First-principles data

According to r²SCAN+D4, monoclinic BiGeSe₂I in C2/m has a calculated band gap of 0.64 eV.
According to r²SCAN+rVV10, monoclinic Mg₈SbP₃N₁₂ in Cm has a calculated band gap of 3.03 eV.
At the r2SCAN level, monoclinic CaAlBO₄ in P2₁ shows a calculated band gap of 5.78 eV.
According to HSE06, triclinic GdSnI₈O₂₃F in P1 has a calculated band gap of 4.03 eV.
At the r2SCAN level, trigonal Zr₁₂Au₄C₉Bi₆ in P3̄ shows a calculated band gap of 0.00 eV.
At the HSE06 level, tetragonal ordered Mg₀.₂Hg₀.₄Cd₀.₄Te in I4̄m2 shows a calculated band gap of 1.05 eV.
According to PBE0, CaMnSiO5 in C2/c has a calculated band gap of 4.05 eV.
According to HSE06, MgNi2O3 in Immm has a calculated band gap of 4.87 eV.
According to HSE06, monoclinic Zr₆GeTa₂O₁₈ in C2/c has a calculated band gap of 3.47 eV.
At the HSE06 level, triclinic ordered Hf₀.₂₅Zr₀.₇₅O₂ in P1̄ shows a calculated band gap of 5.29 eV.
At the HSE06 level, cubic Ag₆(SO₄)(SeO₄)F₂ in F4̄3m shows a calculated band gap of 1.86 eV.
When KBiO3 (phase not stated) is measured, the band gap is 2.04 eV. At the HSE06 level, KBiO3 in R-3 shows a calculated band gap of 2.77 eV.